First-principles data

Within HSE06, N on O's site in amorphous InGaZnO4 (at an O site originally bonded to In at 2.05 Å, In at 2.06 Å, In at 2.12 Å, Fermi level at the conduction band minimum, against ½N2 and ½O2) (remark: a learned potential made the glass; not checked against measurements, and a related check on crystals missed; a single hole may be bound too weakly; one site in one model) is found to have a formation energy (charge 0) of 4.63 eV.